DFT results

| crystal | space group | system | method | remark | result |
|---|---|---|---|---|---|
| AlN(10-10) surface with each top-layer Al capped by one OH and each top-layer N by one H | - | band of the bend of OH bonded to Al (mixed with the Al-O stretch of OH bonded to Al; 3 modes per cell) at the reacting site before the step O-H* + SiMe3(NMe2) → O-SiMe3* + HNMe2, cell area 0.9 nm² | PBEsol | - | intensity-weighted centroid of the harmonic frequencies 834 cm-1 |
| otherwise clean Si(001)-2×1 | - | band of the symmetric Ge-Si stretch of SiH2 bonded to two Ge (one mode per cell) at the reacting site before the step SiH2* → SiH* + H* (bridging neighbouring atoms of two dimers in one row (Ge and Ge)), 2.4 nm² cell | PBEsol | less sure, as it couples to atoms that were held | band position (harmonic approximation) 309 cm-1 |
| amorphous HfO2 with 6.7 OH/nm² | - | band of the bend of OH bonded to two Hf (the highest in wavenumber of 4 such; one mode per cell) at the reacting site after the step O-H* + HfCl4 → O-HfCl3* + HCl, cell area 1.2 nm² | rev-vdW-DF2 | such values missed their lab check in r2SCAN+rVV10; one small patch, and a learned potential made the glass; the product may have lower forms | band position (harmonic approximation) 861 cm-1 |
| SiO2(101) (α-cristobalite, 4.9 single silanols/nm²) | - | band of the O-H stretch of weakly hydrogen-bonded OH bonded to Si (one mode per cell) at the reacting site before the step O-SiMe3* + ZnEt2 → O-ZnEt* + SiMe3Et (earlier: SiMe3(NMe2) binds at O-H and loses NMe2 as HNMe2), cell area 1.6 nm² | PBEsol | such values missed their lab check in r2SCAN+rVV10 | band position (harmonic approximation) 3601 cm-1 |
| GaN(10-10) surface with each top-layer Ga capped by one NH2 and each top-layer N by one H | - | band of the antisymmetric Hf-Cl stretch of Cl bonded to Hf (mixed with the skeletal bend at Ga bonded to four N; one mode per cell) at the reacting site after the step N-H* + HfCl4 → N-HfCl3* + HCl, cell area 1.0 nm² | rev-vdW-DF2 | the product may have lower forms; less sure, as it couples to atoms that were held | band position (harmonic approximation) 306 cm-1 |
| hexagonal La2O3 | P-3m1, No. 164 | vacancy–aluminum defect pair (VO–AlLa), charge +1, at a 6-fold site of O, C1 but nearly Cs symmetry, local vibrational mode: the 3rd highest of 4, mostly of atoms other than the defect's Al | RPBE at r2SCAN's lattice | its lab check passed, but had no case like this | harmonic wavenumber ν̃ 637 cm-1 |
| InP | - | vacancy–oxygen defect pair (VIn–OP), charge -2, C3v symmetry, local vibrational mode: the highest of 2, 2-fold degenerate | HSE06 at r2SCAN's lattice | the cell may be too small | harmonic frequency calculated in the 64-atom host supercell with one k-point 423 cm-1 |
| pristine β-Si3N4(0001) | - | band of the C-H stretch of CH3 bonded to two Si (the highest in wavenumber of 3 such; one mode per cell) at the reacting site after the step SiMe3(NMe2) → SiMe3* + NMe2*, cell area 1.5 nm² | r2SCAN+rVV10 | such values missed their lab check in r2SCAN+rVV10; the product may have lower forms | band position (harmonic approximation) 3140 cm-1; ν_anh (Morse estimate) 2925 cm-1; harmonic band position after H → D exchange 2319 cm-1 |
| MgO | - | gallium–boron defect pair (GaMg–BMg), charge 0, Cs symmetry, local vibrational mode: the highest of 3, an asymmetric O-B-O stretch | PBEsol at r2SCAN's lattice | its lab check passed, but had no case like this | harmonic wavenumber ν̃ 1260 cm-1 |
| Ge | - | lithium interstitial (Li_i), at the measured lattice, charge +1, Td symmetry, local vibrational mode: the only one, 3-fold degenerate | r2SCAN | - | harmonic wavenumber ν̃ 374 cm-1; harmonic frequency calculated in the 64-atom host supercell with one k-point 381 cm-1; harmonic vibrational wavenumber after ⁷Li → ⁶Li substitution of the defect Li atom 399 cm-1 |
| monoclinic O2Zr | P21/c, No. 14 | silicon–carbon defect pair (SiZr–CO), charge +3, at a 3-fold site of O, C1 symmetry, local vibrational mode: the 2nd highest of 3, mainly a stretch of O-C | r2SCAN | its lab check passed, but had no case like this | harmonic wavenumber ν̃ 1079 cm-1; harmonic LVM frequency (defect carbon as ¹³C instead of ¹²C) 1051 cm-1; harmonic LVM frequency ω with ³⁰Si instead of ²⁸Si as the defect Si atom 1078 cm-1; harmonic frequency ω with an O atom 1.38 Å away from the defect's C labeled as ¹⁸O instead of ¹⁶O 1065 cm-1 |
| hydroxylated α-Al2O3(0001), with 15.3 bridging OH per nm² | - | band of the rock of CH3 bonded to C (mixed with the bend of OH bonded to two Al; 5 modes per cell) at the reacting site after the step Ru(dmbd)(CO)3 → Ru(dmbd)(CO)2* + CO (dmbd = 2,3-dimethylbutadiene), 1.4 nm² cell | r2SCAN+rVV10 | such values missed their lab check in r2SCAN+rVV10; the product may have lower forms | intensity-weighted centroid of the harmonic frequencies 1014 cm-1; harmonic band position after H → D exchange 794 cm-1 |
| zincblende Si0.5Ge0.5 | - | vacancy–boron defect pair (VSi–BSi), an ordered alloy, charge 0, Cs symmetry, local vibrational mode: the highest of 3 | RPBE at r2SCAN's lattice | the cell may be too small; may depend on the cell's size and k-points | harmonic wavenumber ν̃ 562 cm-1 |
| clean Mo(110) | - | band of the umbrella of CH3 bonded to C (mixed with the antisymmetric deformation of CH3 bonded to C; the higher in wavenumber of 2 such; one mode per cell) at the reacting site before the step Et* → CH2=CH2* + H* (earlier: Et is adsorbed alone), cell area 1.1 nm² | r2SCAN+rVV10 | such values missed their lab check in r2SCAN+rVV10 | band position (harmonic approximation) 1573 cm-1; harmonic band position after H → D exchange 1162 cm-1 |
| bare Ru(0001) | - | band of the W-F stretch of F bonded to W (one mode per cell) at the reacting site after the step WF4* → WF3* + F* (earlier: WF6 dissociates at its bond to F, then the fragment gives F to the face), 1.0 nm² cell | r2SCAN+rVV10 | such values missed their lab check in r2SCAN+rVV10; the product may have lower forms | band position (harmonic approximation) 642 cm-1 |
| 3C-SiC | F-43m | B on C's site next to B on Si's site, 3C polytype, charge 0, C3v symmetry, local vibrational mode: the only one, mostly of atoms other than the defect's B and B, 2-fold degenerate, in a phonon gap | HSE06 at r2SCAN's lattice | its lab check passed, but had no case like this | harmonic wavenumber ν̃ 675 cm-1 |